Simulation summary

[r2SCAN+U] SnNiAc2O6 (P2_1/c): Sn-site Vzz = 0.87 ×10²¹ V/m², Sn-site field-gradient asymmetry parameter = 0.68